We ran DFT-r2SCAN on CaLa2Gd2MgSi2O12 in I41/acd and found that its volume per atom is 13.7 Å³/atom.

We ran r2SCAN+U on monoclinic Cs3Mo2O8 in C2/c and found that its volume per atom is 22.1 Å³/atom.